Computed values

## solid Yb(C12H26N5)(C5H5)2 (C12H26N5 has SMILES CC(C)N=C(N=C(N(C)C)N(C)C)[N-]C(C)C), molecular crystal, space group P-1, 2 formula units per primitive cell
r²SCAN-D4//rev-vdW-DF2 results
remark: the same calculation in rev-vdW-DF2 missed its lab check on differences between like compounds
static energy of sublimation ΔE_sub, phonons and molecular vibrations excluded: 129.6 kJ mol⁻¹
approximate solid-to-gas enthalpy change at 298 K (static energy change − 2RT): 124.6 kJ mol⁻¹
D4 London dispersion contribution to the sublimation energy (no vibrations): 90.0 kJ mol⁻¹

## sublimation Na3(C7H18NSi)3(s) → Na3(C7H18NSi)3(g) (C7H18NSi has SMILES CC(C)(C)[N-][Si](C)(C)C), molecular crystal in P-1 with Z = 2 in the primitive cell, ordered approximant of a disordered structure
r²SCAN+rVV10//rev-vdW-DF2 results
remark: the same calculation in rev-vdW-DF2 missed its lab check on differences between like compounds
static energy of sublimation ΔE_sub, phonons and molecular vibrations excluded: 174.6 kJ mol⁻¹
approximate solid-to-gas enthalpy change at 298 K (static energy change − 2RT): 169.6 kJ mol⁻¹

## solid In(C8H7F3NO2)3 (C8H7F3NO2 has SMILES Cc1nc(C=C([O-])C(F)(F)F)oc1C), molecular crystal, space group Pbca, 8 formula units per primitive cell, hypothetical packing copied from the Al analogue
PBE0-D4//rev-vdW-DF2 results
remark: the same calculation in rev-vdW-DF2 missed its lab check on differences between like compounds
static energy of sublimation ΔE_sub, phonons and molecular vibrations excluded: 146.5 kJ mol⁻¹
approximate solid-to-gas enthalpy change at 298 K (static energy change − 2RT): 141.6 kJ mol⁻¹
D4 London dispersion contribution to the sublimation energy (no vibrations): 168.4 kJ mol⁻¹

## solid Mg(C12H27N2Si)2 (C12H27N2Si has SMILES CC(C)(C)[N-][Si](C)(C)CN1CCCCC1), molecular crystal, space group P21/c, 4 formula units per primitive cell
r²SCAN-D4//rev-vdW-DF2 results
remark: the same calculation in rev-vdW-DF2 missed its lab check on differences between like compounds
static energy of sublimation ΔE_sub, phonons and molecular vibrations excluded: 134.7 kJ mol⁻¹
approximate solid-to-gas enthalpy change at 298 K (static energy change − 2RT): 129.7 kJ mol⁻¹
D4 London dispersion contribution to the sublimation energy (no vibrations): 100.0 kJ mol⁻¹